{"formula": "β-N4Si3", "case": "arsenic at the nitrogen position, charge -3, spin 1/2, on the N site with 3 Si at a mean 1.74 Å, about C1 symmetry, nucleus: Si with 3 N at 1.80 to 1.98 Å and 1 As at 2.28 Å, 2.28 Å from the atom with the most spin", "xc": "hybrid DFT (HSE06)", "remark": "this charge is never the stable one; the isotropic part lacks core polarization", "isotropic ²⁹Si hyperfine parameter A_iso [MHz]": -157, "²⁹Si dipolar hyperfine coupling T (A∥ = a_iso + 2T) [MHz]": -13.3}
{"formula": "4H-CSi", "case": "boron at the carbon position neighboring boron at the carbon position, 4H polytype, charge -1, spin 1/2, on the quasi-cubic site of C and the quasi-cubic site of C, about Cs symmetry, nucleus: Si with 3 C at 1.88 to 1.91 Å and 1 B at 1.96 Å, 1.96 Å from the atom with the most spin, mean of 2 alike", "xc": "hybrid DFT (HSE06)", "remark": "the isotropic part lacks core polarization", "isotropic ²⁹Si hyperfine parameter A_iso [MHz]": -56.7, "²⁹Si dipolar hyperfine coupling T (A∥ = a_iso + 2T) [MHz]": -12.1}